DFT results

crystal & space group & method & result \\
\hline
Pb$_{2}$CaAs$_{2}$ & R$\bar{3}$m, no. 166 & r2SCAN+rVV10 & 3d-projected local density of states at the Fermi level per eV per calcium atom 0.002; 6s-projected local density of states at the Fermi level per eV per lead atom 0.005; 6p-projected local density of states at the Fermi level per eV per lead atom 0.017; 4s-projected local density of states at the Fermi level per eV per arsenic atom 0.003; 4p-projected local density of states at the Fermi level per eV per arsenic atom 0.014 \\
InNi$_{6}$Si & P4/mmm, no. 123 & r2SCAN meta-GGA & 3d-projected local density of states at the Fermi level per eV per nickel atom 0.54; 5s-projected local density of states at the Fermi level per eV per indium atom 0.12; 5p-projected local density of states at the Fermi level per eV per indium atom 0.12; 3p-projected local density of states at the Fermi level per eV per silicon atom 0.17 \\
Ba2CaPtO6 & Fm-3m & r2SCAN meta-GGA & 5d-projected local density of states at the Fermi level per eV per barium atom 0.070; 3d-projected local density of states at the Fermi level per eV per calcium atom 0.062; 5d-projected local density of states at the Fermi level per eV per platinum atom 1.05; 2p-projected local density of states at the Fermi level per eV per oxygen atom 0.28 \\
HoFe2B2 & I4/mmm & r2SCAN meta-GGA & 5d-projected local density of states at the Fermi level per eV per holmium atom 0.29; 3d-projected local density of states at the Fermi level per eV per iron atom 0.36; 2p-projected local density of states at the Fermi level per eV per boron atom 0.16 \\
InAu$_{2}$Zr$_{2}$ & P4/mbm, no. 127 & r2SCAN meta-GGA & 4d-projected local density of states at the Fermi level per eV per zirconium atom 0.92; 5d-projected local density of states at the Fermi level per eV per gold atom 0.092; 5s-projected local density of states at the Fermi level per eV per indium atom 0.036; 5p-projected local density of states at the Fermi level per eV per indium atom 0.14 \\
Y3Ni2Ga2 & Pbcm & r2SCAN meta-GGA & 4d-projected local density of states at the Fermi level per eV per yttrium atom 0.90; 3d-projected local density of states at the Fermi level per eV per nickel atom 0.51; 4s-projected local density of states at the Fermi level per eV per gallium atom 0.024; 4p-projected local density of states at the Fermi level per eV per gallium atom 0.51 \\
Os$_{4}$Pr$_{3}$Ge$_{13}$ & Pm$\bar{3}$n, no. 223 & r2SCAN meta-GGA & 5d-projected local density of states at the Fermi level per eV per praseodymium atom 0.36; 5d-projected local density of states at the Fermi level per eV per osmium atom 0.66; 4s-projected local density of states at the Fermi level per eV per germanium atom 0.035; 4p-projected local density of states at the Fermi level per eV per germanium atom 0.30 \\
Bi$_{2}$Zr$_{2}$Ba & I4/mmm, no. 139 & r2SCAN+rVV10 & 5d-projected local density of states at the Fermi level per eV per barium atom 0.23; 4d-projected local density of states at the Fermi level per eV per zirconium atom 1.13; 6s-projected local density of states at the Fermi level per eV per bismuth atom 0.013; 6p-projected local density of states at the Fermi level per eV per bismuth atom 0.094 \\
Sc5Ir6Al & Immm & r2SCAN meta-GGA & 3d-projected local density of states at the Fermi level per eV per scandium atom 0.036; 5d-projected local density of states at the Fermi level per eV per iridium atom 0.12; 3p-projected local density of states at the Fermi level per eV per aluminum atom 0.13 \\
K2LiPt2O6 & C2/m & r2SCAN meta-GGA & 5d-projected local density of states at the Fermi level per eV per platinum atom 1.06; 2p-projected local density of states at the Fermi level per eV per oxygen atom 0.50 \\
Nb2Mn5AlB2 & P4/mbm & r2SCAN meta-GGA & 4d-projected local density of states at the Fermi level per eV per niobium atom 0.27; 3d-projected local density of states at the Fermi level per eV per manganese atom 0.46; 3p-projected local density of states at the Fermi level per eV per aluminum atom 0.098; 2p-projected local density of states at the Fermi level per eV per boron atom 0.080 \\
ZnPt$_{5}$Mg$_{4}$ & P4/mmm, no. 123 & r2SCAN meta-GGA & 5d-projected local density of states at the Fermi level per eV per platinum atom 0.11; 3d-projected local density of states at the Fermi level per eV per zinc atom 0.007 \\
Zn$_{2}$Ni$_{3}$Ti & P4/mmm, no. 123 & r2SCAN meta-GGA & 3d-projected local density of states at the Fermi level per eV per titanium atom 0.98; 3d-projected local density of states at the Fermi level per eV per nickel atom 0.41; 3d-projected local density of states at the Fermi level per eV per zinc atom 0.007 \\
Mg$_{2}$Y$_{4}$C & Cmmm, no. 65 & r2SCAN meta-GGA & 4d-projected local density of states at the Fermi level per eV per yttrium atom 0.68; 2p-projected local density of states at the Fermi level per eV per carbon atom 0.059 \\
Ga$_{2}$Ir$_{4}$FeMn & P4/mmm, no. 123 & r2SCAN meta-GGA & 3d-projected local density of states at the Fermi level per eV per manganese atom 0.19; 3d-projected local density of states at the Fermi level per eV per iron atom 0.067; 5d-projected local density of states at the Fermi level per eV per iridium atom 0.27; 4s-projected local density of states at the Fermi level per eV per gallium atom 0.008; 4p-projected local density of states at the Fermi level per eV per gallium atom 0.053 \\
Mo$_{2}$La$_{2}$C$_{3}$ & P2$_{1}$/c, no. 14 & r2SCAN meta-GGA & 5d-projected local density of states at the Fermi level per eV per lanthanum atom 0.40; 4f-projected local density of states at the Fermi level per eV per lanthanum atom 0.089; 4d-projected local density of states at the Fermi level per eV per molybdenum atom 0.67; 2p-projected local density of states at the Fermi level per eV per carbon atom 0.12 \\
TiAs (titanium arsenide) & P6$_{3}$/mmc, no. 194 & r2SCAN meta-GGA & 3d-projected local density of states at the Fermi level per eV per titanium atom 0.86; 4s-projected local density of states at the Fermi level per eV per arsenic atom 0.003; 4p-projected local density of states at the Fermi level per eV per arsenic atom 0.035 \\
Ba3Pd4Ga4 & I-43m & r2SCAN meta-GGA & 5d-projected local density of states at the Fermi level per eV per barium atom 0.57; 4d-projected local density of states at the Fermi level per eV per palladium atom 0.18; 4s-projected local density of states at the Fermi level per eV per gallium atom 0.056; 4p-projected local density of states at the Fermi level per eV per gallium atom 0.77 \\
Ca2Ru2Ga2C & C2/m & r2SCAN meta-GGA & 3d-projected local density of states at the Fermi level per eV per calcium atom 0.40; 4d-projected local density of states at the Fermi level per eV per ruthenium atom 0.81; 4s-projected local density of states at the Fermi level per eV per gallium atom 0.067; 4p-projected local density of states at the Fermi level per eV per gallium atom 0.49; 2p-projected local density of states at the Fermi level per eV per carbon atom 0.20 \\
CaAs2 & Cmcm & r2SCAN meta-GGA & 3d-projected local density of states at the Fermi level per eV per calcium atom 0.086; 4s-projected local density of states at the Fermi level per eV per arsenic atom 0.017; 4p-projected local density of states at the Fermi level per eV per arsenic atom 0.21 \\
CH$_{5}$S & Cc, no. 9 & r2SCAN+rVV10 & 2p-projected local density of states at the Fermi level per eV per carbon atom 0.001; 1s-projected local density of states at the Fermi level per eV per hydrogen atom 0.00; 3p-projected local density of states at the Fermi level per eV per sulfur atom 0.19 \\
Cu$_{2}$PtPd$_{8}$ & C2/m, no. 12 & r2SCAN meta-GGA & 4d-projected local density of states at the Fermi level per eV per palladium atom 1.31; 5d-projected local density of states at the Fermi level per eV per platinum atom 1.56; 3d-projected local density of states at the Fermi level per eV per copper atom 0.34 \\
Sn$_{2}$InCu$_{2}$ & C2/c, no. 15 & r2SCAN meta-GGA & 3d-projected local density of states at the Fermi level per eV per copper atom 0.074; 5s-projected local density of states at the Fermi level per eV per indium atom 0.11; 5p-projected local density of states at the Fermi level per eV per indium atom 0.24; 5s-projected local density of states at the Fermi level per eV per tin atom 0.068; 5p-projected local density of states at the Fermi level per eV per tin atom 0.38 \\
Ru$_{5}$MnV$_{6}$ & Immm, no. 71 & r2SCAN meta-GGA & 3d-projected local density of states at the Fermi level per eV per vanadium atom 1.15; 3d-projected local density of states at the Fermi level per eV per manganese atom 0.73; 4d-projected local density of states at the Fermi level per eV per ruthenium atom 0.60 \\